r2SCAN molecular dynamics run on α-cristobalite SiO2(101) with 4.9 OCH3 per nm², recoil ejection of CH3 from the surface, kick along the outward normal to the group CH3 as a whole, which has 1 C-O bond to the surface and whose C lies 1.02 Å below the highest atom, 1.63 nm² cell at 0 K, one trajectory after a recoil of 6.186 eV finished: rise of the CH3 (at 157.25 fs) = 3.51 Å, rise of the CH3 (at 196.25 fs) = 4.01 Å